r2SCAN, with faces that a learned potential relaxed and DFT didn't predicts that Ni₃Zn₃Pb [Cmcm, No. 63] has a formation energy of a 5 nm nanoparticle from MLIP-relaxed slabs (no DFT relaxation) of -0.007 eV/atom.

DFT (r2SCAN) gives the Mn₇Ni₅Al₄ (110) surface [P-43m, No. 215] a surface energy σ of 1.7 J m-2.